oxygen vacancy with 2 incorporated hydrogen atoms near the interface of amorphous HfO2 on amorphous InGaZnO4, 2.0 Å into the amorphous InGaZnO4 from interface 2 by HISS (remark: one site in one model; a metastable level in HSE06; the glass itself may hold the carrier; the passivant doesn't stay bonded at the defect; the same calculation in HSE06 missed its lab check) -> E_t − E_v (+3/+2), a-InGaZnO4 2.80 eV
near-interface Ga vacancy in an a-Al2O3/a-InGaZnO4 stack, 2.2 Å into the amorphous InGaZnO4 from interface 1 by r²SCAN (remark: one site in one model; the glass itself may hold the carrier; includes a wider rearrangement of the stack; an unsure charge correction; the same calculation in HSE06 missed its lab check) -> E_t − E_v (+1/-1), a-InGaZnO4 0.66 eV, E_t − E_v (0/-1), a-InGaZnO4 0.58 eV
Ga_Si near the a-SiO2/a-InGaZnO4 interface (model 2), 0.6 Å into the amorphous SiO2 from interface 1, at a site bonded to 4 O by r²SCAN (remark: one site in one model; the same calculation in HSE06 missed its lab check) -> E_t − E_v (0/-1), a-InGaZnO4 0.16 eV